r²SCAN+rVV10 gives the reaction WF6 → WF5* + F* (dissociative adsorption) on bare GaN film surface, (10-10) orientation (0.99 nm² surface cell) (remark: the saddle covers only a later part of the step) a TS distance between the W and N atoms that become bonded of 1.92 angstrom, a TS distance between the F and Ga atoms that become bonded of 1.80 angstrom, a R(W-F) in the transition-state geometry, bond broken of 2.57 angstrom and a lower bound on the imaginary vibrational wavenumber of the transition state of 84 cm⁻¹.